Calculated properties

Q: What does GGA-PBEsol give for Sc4TaGe3 in I4/mcm, #140?
A: The shear modulus μ is 59 GPa and the Young's modulus is 150 GPa.

Q: What does r²SCAN give for Au9Ti24N16 in Cm?
A: The shear modulus μ is 88 GPa and the Young's modulus is 231 GPa.

Task: estimate the r²SCAN+D4 result for Ta2VO3(AsO4)3 in P-1, #2.
Answer: shear modulus μ 61 GPa and Young's modulus 144 GPa

Q: What does r²SCAN give for HfZrRu2 in Fm-3m, #225?
A: The shear modulus μ is 101 GPa and the Young's modulus is 259 GPa.

Task: estimate the r²SCAN+rVV10 result for LiZnBeAlSe4 in Pc, #7.
Answer: shear modulus μ 28 GPa and Young's modulus 73 GPa

Task: estimate the r²SCAN result for Mo3Te4 in R-3, #148.
Answer: shear modulus μ 14 GPa and Young's modulus 38 GPa

Task: estimate the r²SCAN+rVV10 result for Cu4TeS in C2221, #20.
Answer: shear modulus μ 24 GPa and Young's modulus 66 GPa

Q: What does r²SCAN give for Re4TcC3 in P63/mmc, #194?
A: The shear modulus μ is 275 GPa and the Young's modulus is 674 GPa.